{"formula": "tetrahydrofuran adsorbed on hydroxylated α-Al2O3(0001), with 15.3 bridging OH per nm²", "case": "coverage 0.73 per nm², intact", "xc": "ωB97M-V//r2SCAN+rVV10", "remark": "not checked against measurements", "adsorption energy (negative if bound) [eV]": -0.70}
{"formula": "ZnEt2 adsorbed on 4H-SiC(0001), with one H on each top Si atom", "case": "coverage 0.64 × 10¹⁴ cm⁻², molecular state", "xc": "ωB97M-V//r2SCAN+rVV10", "remark": "not checked against measurements", "adsorption energy (negative if bound) [eV]": -0.47}
{"formula": "CO on θ-TaN(0001) with a full NH layer in place of the next N layer", "case": "coverage 1.12 × 10¹⁴ cm⁻², molecular state", "xc": "vdW-DF2", "remark": "not checked against measurements; an idealized termination; a bond of the surface opens", "adsorption energy (negative if bound) [eV]": -0.17}
{"formula": "HCl on pristine TiN(111) with an outermost Ti layer", "case": "coverage 1.08 × 10¹⁴ cm⁻², molecular state", "xc": "RPBE", "remark": "the same calculation in r2SCAN+rVV10 missed its lab check; the slab's magnetism is unchecked; at best metastable, as a reacted form is lower in r2SCAN+rVV10", "adsorption energy (negative if bound) [eV]": -0.02}
{"formula": "SiMe3(NHSiMe3) adsorbed on hydroxylated wurtzite ZnO(10-10), with 3.0 terminal OH, 3.0 bridging OH and 3.0 H2O per nm²", "case": "coverage 0.75 × 10¹⁴ cm⁻², molecular state", "xc": "RPBE-D3//r2SCAN+rVV10", "remark": "not checked against measurements", "adsorption energy (negative if bound) [eV]": -0.94}
{"formula": "SiHMe3 adsorbed on α-cristobalite SiO2(101) with 2.4 OSiMe3 and 2.4 OH per nm²", "case": "coverage 0.61 × 10¹⁴ cm⁻², molecular state", "xc": "r2SCAN+rVV10", "remark": "not checked against measurements; distant slab atoms move, so it may depend on the cell's size; one of several forms of this termination", "adsorption energy (negative if bound) [eV]": -0.38}
{"formula": "MeCpH adsorbed on Ir(111)", "case": "MeCpH: 1-methylcyclopentadiene", "xc": "optB88-vdW//rev-vdW-DF2", "remark": "the same calculation in rev-vdW-DF2 missed its lab check", "adsorption energy (negative if bound) [eV]": -2.39, "formation energy (against CH4(g) and H2(g)) [eV]": 4.06}
{"formula": "SiCl4 on hydroxylated bixbyite In2O3(111) with 3.4 bridging OH per nm²", "case": "coverage 0.56 × 10¹⁴ cm⁻², molecular state", "xc": "RPA@PBEsol//r2SCAN+rVV10", "remark": "not checked against measurements; partly dissociated, with a bond stretched by over 18%; at best metastable, as a reacted form is lower in r2SCAN+rVV10; a bond of the surface opens", "adsorption energy (negative if bound) [eV]": -1.14}
{"formula": "cyclic C(CHCH2)CHCHCHCHCH adsorbed on the Mo(110) surface", "xc": "r2SCAN+rVV10//rev-vdW-DF2", "remark": "the same calculation in rev-vdW-DF2 missed its lab check", "adsorption energy (negative if bound) [eV]": -4.48, "formation energy (against CH4(g) and H2(g)) [eV]": 5.65}
{"formula": "AsH3 adsorbed on bare Pt(111)", "case": "coverage 0.94 per nm², intact", "xc": "r2SCAN+rVV10", "remark": "this method missed its lab check; at best metastable, as a reacted form is lower in r2SCAN+rVV10", "adsorption energy (negative if bound) [eV]": -1.59}
{"formula": "C2H6 on mono-F-terminated Si(100)-(2×1), both dimer atoms carrying one F each", "case": "coverage 0.85 × 10¹⁴ cm⁻², molecular state", "xc": "HSE06-D3//r2SCAN+rVV10", "remark": "not checked against measurements", "adsorption energy (negative if bound) [eV]": -0.16}
{"formula": "CO adsorbate on the (010) face of fluorinated β-Ga2O3, 2.9 terminal F/nm² and 8.7 bridging F/nm²", "case": "coverage 0.73 × 10¹⁴ cm⁻², molecular state", "xc": "r2SCAN+rVV10", "remark": "not checked against measurements; the surface is metastable, as it has a lower form", "adsorption energy (negative if bound) [eV]": -0.84}
{"formula": "Cu(hfac)2 adsorbed on Al-terminated θ-CuAl2(001) precovered with 3.8 CH3 per nm²", "case": "1.83 nm² cell, hfac: hexafluoroacetylacetonate", "xc": "RPBE//rev-vdW-DF2", "remark": "the same calculation in rev-vdW-DF2 missed its lab check on clean surfaces; the surface itself rearranges; it may split as it lands; the search may have missed a lower arrangement of the layer", "adsorption energy (negative if bound) [eV]": -1.61}
{"formula": "AlMeCl2 adsorbed on hydroxylated monoclinic ZrO2(-111), with 4.5 bridging OH per nm²", "case": "coverage 0.75 per nm², intact", "xc": "RPBE-D3//r2SCAN+rVV10", "remark": "not checked against measurements; counts from the monomer, though the vapour can be largely dimers; a bond of the surface opens", "adsorption energy (negative if bound) [eV]": -2.68}
{"formula": "aniline adsorbed on hydroxylated monoclinic HfO2(-111), with 2.3 terminal OH, 2.3 bridging OH and 2.3 H2O per nm²", "case": "coverage 0.76 per nm², intact", "xc": "ωB97M-V//r2SCAN+rVV10", "remark": "not checked against measurements", "adsorption energy (negative if bound) [eV]": -1.39}
{"formula": "CHF3 adsorbed on β-Si3N4(0001) with 6.0 NH2 and 6.0 NH per nm²", "case": "coverage 0.67 per nm², intact", "xc": "RPBE-D3//r2SCAN+rVV10", "remark": "not checked against measurements", "adsorption energy (negative if bound) [eV]": -0.38}
{"formula": "Al/Rh-terminated RhAl(110) with adsorbed CH3NCH2", "xc": "RPBE//rev-vdW-DF2", "remark": "the same calculation in rev-vdW-DF2 missed its lab check", "adsorption energy (negative if bound) [eV]": -0.33, "formation energy (against CH4(g), NH3(g) and H2(g)) [eV]": 2.99}
{"formula": "adsorbed CH3 on clean RuAl(110)", "case": "coverage 1.00 × 10¹⁴ cm⁻², molecular state", "xc": "rev-vdW-DF2", "remark": "the same calculation in r2SCAN+rVV10 missed its lab check", "adsorption energy (negative if bound) [eV]": -2.20}
{"formula": "H2O adsorbed on bare rutile TiO2(110)", "case": "coverage 0.87 per nm², intact", "xc": "RPBE-D3//r2SCAN+rVV10", "remark": "depends on the slab's thickness", "adsorption energy (negative if bound) [eV]": -0.85}
{"formula": "HCl on clean Si0.5Ge0.5(100)-p(2×2) with buckled dimers", "case": "coverage 0.82 × 10¹⁴ cm⁻², molecular state", "xc": "RPBE-D3//r2SCAN+rVV10", "remark": "the same calculation in r2SCAN+rVV10 missed its lab check; one random arrangement of the alloy; at best metastable, as a reacted form is lower in r2SCAN+rVV10", "adsorption energy (negative if bound) [eV]": -0.27}
{"formula": "chlorine atom bound to the bare palladium(111) surface", "case": "0.95 adsorbates per nm²", "xc": "rev-vdW-DF2", "remark": "the same calculation in r2SCAN+rVV10 missed its lab check", "adsorption energy (negative if bound) [eV]": -3.26, "adsorption energy (against half a free Cl2 molecule) [eV]": -1.84}
{"formula": "C2H2 adsorbed on Ru(0001) precovered with 3.9 O per nm²", "case": "1.02 nm² cell", "xc": "r2SCAN+rVV10//rev-vdW-DF2", "remark": "the same calculation in rev-vdW-DF2 missed its lab check on clean surfaces", "adsorption energy (negative if bound) [eV]": -2.88, "change in adsorption energy from the clean surface (positive if weaker) [eV]": 0.61}
{"formula": "SiCl2 adsorbed on bare W(110)", "case": "coverage 0.88 per nm², intact", "xc": "r2SCAN+rVV10", "remark": "this method missed its lab check; at best metastable, as a reacted form is lower in r2SCAN+rVV10", "adsorption energy (negative if bound) [eV]": -3.57}
{"formula": "SiCl2F2 adsorbed on CsCl-type RuSi(110) with Ru/Si termination", "xc": "optB88-vdW//rev-vdW-DF2", "remark": "the same calculation in rev-vdW-DF2 missed its lab check", "adsorption energy (negative if bound) [eV]": -0.42, "formation energy (against HF(g), SiH4(g), HCl(g) and H2(g)) [eV]": -4.71}
{"formula": "Ge(100)-(2×1) with one OH and one H on each dimer (OH all on the same side of the row) and adsorbed O2", "case": "coverage 0.78 × 10¹⁴ cm⁻², molecular state", "xc": "r2SCAN+rVV10", "remark": "not checked against measurements; at best metastable, as a reacted form is lower in r2SCAN+rVV10; a bond of the surface opens", "adsorption energy (negative if bound) [eV]": -0.70}
{"formula": "adsorbed TiCl4 on clean AlN(10-10)", "case": "coverage 1.08 × 10¹⁴ cm⁻², molecular state", "xc": "RPBE-D3//r2SCAN+rVV10", "remark": "not checked against measurements; partly dissociated, with a bond stretched by over 18%", "adsorption energy (negative if bound) [eV]": -4.48}
{"formula": "Br-precovered (8.8 atoms/nm²), Si-terminated C54-TiSi2(111) with adsorbed Si2H6", "case": "in-plane cell area 1.36 nm²", "xc": "rev-vdW-DF2", "remark": "this method missed its lab check on clean surfaces; the surface itself rearranges; the layer has a lower arrangement that the search missed; may include a further rebuilding of the surface; the layer is metastable", "adsorption energy (negative if bound) [eV]": -0.32}
{"formula": "atomic F adsorbed on Si-terminated TaSi2(10-12)", "xc": "r2SCAN+rVV10//rev-vdW-DF2", "remark": "the same calculation in rev-vdW-DF2 missed its lab check", "adsorption energy (negative if bound) [eV]": -4.93, "formation energy (against HF(g) and H2(g)) [eV]": -1.26}
{"formula": "TiCl4 adsorbed on GaAs(110), with one OH on each top Ga and one H on each top As", "case": "coverage 0.74 per nm², intact", "xc": "rev-vdW-DF2//r2SCAN+rVV10", "remark": "not checked against measurements; the surface is metastable, as it has a lower form; at best metastable, as a reacted form is lower in r2SCAN+rVV10", "adsorption energy (negative if bound) [eV]": -1.00}
{"formula": "AlMe2Cl adsorbed on GaN(0001), with three Cl for every four top Ga atoms", "case": "coverage 0.95 × 10¹⁴ cm⁻², molecular state", "xc": "ωB97M-V//r2SCAN+rVV10", "remark": "not checked against measurements; the slab has an unscreened polarization field; counts from the monomer, though the vapour can be largely dimers; at best metastable, as a reacted form is lower in r2SCAN+rVV10; a bond of the surface opens", "adsorption energy (negative if bound) [eV]": -0.81}
{"formula": "Hf(NEtMe)4 adsorbed on a free sheet of graphene", "case": "coverage 0.77 per nm², intact", "xc": "r2SCAN+rVV10", "remark": "not checked against measurements", "adsorption energy (negative if bound) [eV]": -0.83}
{"formula": "Al(Me-amd)Cl2* on mixed Al/Ir-terminated IrAl(110)", "case": "Me-amd: N,N'-dimethylacetamidinate", "xc": "r2SCAN+rVV10//rev-vdW-DF2", "remark": "the same calculation in rev-vdW-DF2 missed its lab check", "adsorption energy (negative if bound) [eV]": -2.37, "formation energy (against Al(s), CH4(g), NH3(g), HCl(g) and H2(g)) [eV]": -0.98}